{"compound": "pristine cobalt (0001) substrate", "system": "surface Co atom (bonded to 9 Co, and to C of the adsorbate; 0.1 Å above the adsorbate-free surface's top heavy atom; one of 2 alike) beside the adsorbed product of the step Co(C5H5)(CO)* → Co(C5H5)* + CO* (earlier: CoCp(CO)2 dissociates at its bond to CO), coverage 1.19 per nm²", "method": "RPBE ΔSCF on r²SCAN+rVV10 geometries", "remark": "its lab check passed, but had no case like this; the product may have lower forms; about the mean of a spin-split line", "Co 2p3/2 binding energy shift relative to the substrate peak [eV]": 0.37}